| formula | symmetry | system | method | remark | W defect site moment along the supercell's total magnetic moment [μB] |
|---|---|---|---|---|---|
| Al3Nb | I4/mmm, no. 139 | W_Al center, D0_22-ordered, aluminum site at Wyckoff 2b | RPBE | it's magnetic in only some functionals | 0.00 |